{"compound": "Ba2Ga2O5", "space_group": "Imma, orthorhombic", "method": "r2SCAN meta-GGA", "elastic bulk modulus [GPa]": 116}
{"compound": "Ca2NiCoN2", "space_group": "Pmmm, orthorhombic", "method": "r2SCAN meta-GGA", "elastic bulk modulus [GPa]": 105}